Within DFT-PBEsol, a Cl substitutional on P (Cl_P) in Pd5ZnP (space group P4/mmm, #123) (1 of 4 replaced) is found to have a substitution energy E_sub of 3.12 eV.